First-principles data

tetragonal La2AgBi (space group #123) by r2SCAN+rVV10 => calculated band gap 0.00 eV
C18H18SiSn (space group P-1) by r2SCAN+rVV10 => electron mass (at 5° from [111]) 2.1 m_e, electron mass (at 23° from [11−1]) 3.7 m_e, electron mass (at 13° from [1−10]) 3.9 m_e
hexagonal Ta5Al3B (space group #193) by r²SCAN => bulk modulus 195 GPa
monoclinic Pb6In10S21 (space group #12) by r²SCAN => electrons per atom (filled shells, Pb 6s) 1.9, band centre from the valence band top (filled shells, Pb 6s) -6.93 eV, electrons per atom (filled shells, Pb 6p) 1.5, electrons per atom (filled shells, In 5s) 0.9, band centre from the valence band top (filled shells, In 5s) -6.08 eV, electrons per atom (filled shells, In 5p) 1.5
monoclinic KBr2Cl (space group #8) by r2SCAN+rVV10 => hole mass (at 2° from [101]) 1.6 m_e, hole mass (at 26° from the normal to the ab plane) 2.4 m_e, hole mass (along b) 7.3 m_e
CaSnS2F (space group P4/nmm) by r2SCAN+rVV10 => nearest neighbours (Ca–F) 2.32 Å, nearest neighbours (Sn–S) 2.40 Å
orthorhombic La2AgIn3 (space group #25) by r²SCAN => field gradient Vzz (Ag) 16.3 ×10²¹ V/m², field gradient's asymmetry (Ag) 0.14
Na2SrZn2O4 (space group C2/m) by r2SCAN + SOC => valence spin splitting 0.00 meV, valence spin splitting coefficient α 0.00 eV Å, conduction spin splitting 0.00 meV, conduction spin splitting coefficient α 0.00 eV Å
rhombohedral MgAg6Zn12 (space group #166) by r²SCAN => mean Bader charge (Mg) 1.58 e, mean Bader charge (Ag) -0.38 e, mean Bader charge (Zn) 0.06 e
tetragonal Ba2Cu3O4F2 (space group #139) by r2SCAN+U => nearest neighbours (Cu–O) 1.92 Å, nearest neighbours (Cu–F) 2.67 Å, nearest neighbours (Ba–O) 2.76 Å
tetragonal Li4AgGaAl2 (space group #115) by r²SCAN => volume 15.2 Å³ per atom
monoclinic Mn3O5(OH) (space group #8) by r2SCAN+U => mean electron effective mass 3.00 electron masses
triclinic C22H24O16Sm2 (space group #2) by r2SCAN+rVV10 => electrons per atom (filled shells, Sm 5d) 1.1, band centre from the valence band top (filled shells, Sm 5d) -3.79 eV, electrons per atom (filled shells, H 1s) 0.6, band centre from the valence band top (filled shells, H 1s) -5.29 eV, electrons per atom (filled shells, C 2p) 2.6, band centre from the valence band top (filled shells, C 2p) -4.42 eV
monoclinic Sr2Ca3Au2 (space group #12) by r²SCAN => elastic constant (C44) 17.2 GPa, elastic constant (C55) 8.3 GPa, elastic constant (C66) 12.7 GPa, elastic constant (C15) 2.2 GPa, elastic constant (C25) -1.5 GPa, elastic constant (C35) 4.9 GPa
V6GaGe (space group Pm-3) by r²SCAN => electrons per atom (filled shells, Ge 4s) 1.4, band centre from the Fermi level (filled shells, Ge 4s) -9.66 eV, electrons per atom (filled shells, Ge 4p) 3.3, band centre from the Fermi level (filled shells, Ge 4p) -3.67 eV
rhombohedral Al3CrS6 (space group #146) by r²SCAN => bulk modulus 79 GPa